First-principles data

| crystal | space group | case | measured | theory | remark | result |
|---|---|---|---|---|---|---|
| zirconium oxide | #12 | (010) surface plane, t_film = 7.4 Å | ZrO2 (phase not stated): electron affinity 2.07 eV | vdW-DF3-opt1 | - | electron affinity χ 2.91 eV |
| rubidium silver bismuth chloride | #87 | S_Cl (4-fold site), substituted fraction x = 1/18 | - | HSE06 | - | theoretical gap between the highest occupied and lowest unoccupied levels 0.000 eV |
| Rb2CdFCl3 | Immm | - | - | HSE06 | - | ΔH_f -1.97 eV per atom |
| rock-salt gallium mononitride | #225 | Sb_Ga, substituted fraction x = 1/27 | - | LDA | doubtful: it includes the strain energy of another functional's geometry | energy of substitution 2.66 eV |
| Sc-Ti-Ni compound ScTiNi | #62 | (001) surface plane, t_film = 14.7 Å | - | vdW-DF-cx | - | electronic density of states near the Fermi level (within about 0.2 eV) 1.066 states/eV per atom |
| LaAlWO6 | P312 | - | - | r²SCAN | - | theoretical electronic band gap 3.54 eV |
| Sc6Ga2O | Fm-3m | - | - | optB86b-vdW | - | electronic density of states near the Fermi level (within about 0.4 eV) 1.004 states/eV per atom |
| RaMoF6 | R-3m | - | - | LDA | - | maximum local spin moment 1.661 μB |
| GeTe | P4/m | (100) surface, 11.1 Å film | GeTe (R3m): electron affinity 4.2 eV (2e+20 carriers per cm³, from Al-Al2O3-GeTe junction, tunnelling) | HSE06 | - | electron affinity χ 4.01 eV |
| Sr-Mg-Pt-Ga compound SrMg2PtGa | - | (100)-oriented slab, around 9 Å in thickness | - | HSE06 | - | theoretical electronic band gap 0.00 eV |
| beta-tin monotelluride | - | (11-20) surface plane, t_film = 4.4 Å | - | LDA | doubtful: it includes the strain energy of another functional's geometry | surface energy per unit area 0.33 J m⁻² |
| GeSi15 | R3 | Al substituting for Si (site 5 of 7), 1 in 30 | - | r²SCAN-L | doubtful | electronic density of states near the Fermi level (within about 0.4 eV) 0.146 states/eV per atom |
| Pt-Cu compound Pt2Cu | #141 | - | - | HSEsol+SOC | - | theoretical electronic band gap 0.00 eV |
| trirutile Ta2VO6 | - | Pt_Ta, substituted fraction x = 1/8 | - | PBEsol | not the ground state; doubtful: the moment doesn't fit the electron count, so bands are partly filled on this k-mesh | M_tot per cell 8.333 μB; maximum local spin moment 1.722 μB |
| LuB2C | #55 | neutral v_Lu, cell size N_atoms = 32 | - | PBEsol | - | electronic density of states near the Fermi level (within about 0.4 eV) 0.182 states/eV per atom |
| Mg-Sc-Zr compound MgScZr2 | #99 | - | - | PET-MAD-S 1.6 (machine-learned potential) | - | cell volume per atom 23.6 Å^3/atom |
| Co2HfSi2 (cobalt hafnium silicide) | #139 | Mn_Co, substituted fraction x = 1/10 | - | r²SCAN+rVV10 | - | energy of substitution 0.85 eV |
| Ti2TaSb | P42/mmc | neutral Ti-on-Sb antisite, 32-atom cell | - | r²SCAN | - | average outward relaxation of the first-neighbor shell around the defect -0.063 Å; maximum host-atom displacement Δr_max 0.078 Å |
| Rb2ZrCl2I4 | #12 | (001) surface plane, t_film = 12.8 Å | - | r²SCAN+rVV10 | - | surface energy per unit area 0.14 J m⁻² |
| Ca-Pd-Cu-Ga compound CaPdCuGa | #160 | (11-20) surface plane, t_film = 17.1 Å | - | HSE06 | - | work function 3.79 eV |
| Pt3CuAl6 | P3m1 | (11-20) surface, 6.3 Å film | - | HSE06 | doubtful | electronic density of states near the Fermi level (within about 0.2 eV) 0.333 states/eV per atom |
| RbGdO2 (rubidium gadolinium oxide) | #166 | (11-20) surface plane, t_film = 5.3 Å | - | HISS | - | ionization potential (IP) 4.10 eV |
| FeB-type HfSi | Pnma | (001) surface, 10.4 Å film | - | r²SCAN+rVV10 | - | work function 4.14 eV |
| ordered Cd0.125Zn0.875S | #6 | Hg_Zn (site 4 of 7), substituted fraction x = 1/14 | - | r²SCAN+SOC | doubtful: it includes the strain energy of another functional's geometry | energy of substitution 1.62 eV |